Calculated properties

HfTa2TiO8 (Pm), at 8 GPa by LAK => DOS within ~0.4 eV of E_F 0.350 states/eV per atom, near-E_F spin polarization 41.46 %, largest on-site spin moment 0.622 μ_B
MoTiHf2O8 (Cm) by PW91 (remark: doubtful: a missing or small moment may come from starting with too little spin, or none) => DOS within ~0.4 eV of E_F 0.454 states/eV per atom
ReMo3S8 (Pm), +1.6% (001) biaxial strain by PBE+D3(BJ) => DOS within ~0.4 eV of E_F 0.265 states/eV per atom, E_strain 5.741 meV atom⁻¹, ⟨σ_∥⟩ (tension positive) 3.266 GPa
TaSi5Ge6 (P-4m2), at 4 GPa by GGA-PBEsol => DOS within ~0.4 eV of E_F 0.322 states/eV per atom